DFT results

formula	symmetry	method	wavelength (dip in reflectance) [nm]	reflectance (dip in reflectance) [%]
CuNb2Te4	#156	r2SCAN+rVV10	440	37
Au2ScSr	#123	r2SCAN meta-GGA	520	35
AgCu4Sb	#216	r2SCAN meta-GGA	450	53
Cs2KO7Pa2	#139	r2SCAN meta-GGA	500	6
AuPtScY	#99	r2SCAN meta-GGA	450	23
AlRh5Sc4	#123	r2SCAN meta-GGA	420	30
Ru4Ta3Ti	#47	r2SCAN meta-GGA	700	46
dizirconium carbide	#166	r2SCAN meta-GGA	460	34